First-principles data

| compound | symmetry | case | theory | remark | specific surface energy [J m-2] |
|---|---|---|---|---|---|
| Zr4NbPd3 | P4/mmm | (110) surface, 12.0 Å film | hybrid DFT (HSE06) | doubtful: it includes the strain energy of another functional's geometry | 1.67 |
| YAu2Ga2 | P4/nmm | (100) surface, 10.6 Å film | MS1 | doubtful: it includes the strain energy of another functional's geometry | 1.21 |
| tetragonal Ca3W2N6 (101) | I4/mmm, No. 139 | film 7.6 angstroms in thickness | DFT (r2SCAN) | - | 1.04 |
| BSi2As | I-42d | (110) surface, 9.0 Å film | PBEsol+D3(BJ) | doubtful: it includes the strain energy of another functional's geometry | 2.05 |
| tetragonal HfZrCN (100) | I-4m2, No. 119 | film 11.5 angstroms in thickness | DFT (LDA) | doubtful: it includes the strain energy of another functional's geometry | 1.99 |
| cubic Nb3Al2C (001) | P4132, No. 213 | film 7.1 angstroms in thickness | r2SCAN+rVV10 | - | 2.98 |
| TiNbWAl | P4mm | (110) surface, 6.9 Å film | hybrid DFT (HSE06) | doubtful: it includes the strain energy of another functional's geometry | 2.54 |
| CrPt5 | P4/mmm | (110) surface, 7.7 Å film | r2SCAN+rVV10 | doubtful: it includes the strain energy of another functional's geometry | 2.40 |
| Cd3ZnTe4 | Pmc21 | (110) surface, 8.6 Å film | r2SCAN+rVV10 | - | 0.46 |
| rhombohedral CaSnO3 (10-11) | R-3, No. 148 | film 9.1 angstroms in thickness | rigid-ion Morse (force field) | - | 1.64 |
| monoclinic MgHg2Te3 (010) | Cc, No. 9 | film 20.6 angstroms in thickness | DFT (r2SCAN) | - | 0.26 |
| tetragonal ZrAu (101) | P4/nmm, No. 129 | film 12.2 angstroms in thickness | DFT (r2SCAN) | - | 1.95 |
| BiMnO3 | Pnma | (100) surface, 5.6 Å film | hybrid DFT (HSE06) | doubtful: it includes the strain energy of another functional's geometry | 0.32 |
| TiAl12 | Im-3 | (001) surface, 3.8 Å film | DFT (r2SCAN) | - | 1.17 |
| trigonal Ti2SnO6 (11-20) | P-31m, No. 162 | film 10.0 angstroms in thickness | SevenNet-0 (machine-learned potential) | - | 0.89 |
| orthorhombic Rb2Au2SeTe (010) | Amm2, No. 38 | film 7.0 angstroms in thickness | SG4 | doubtful: it includes the strain energy of another functional's geometry | 0.12 |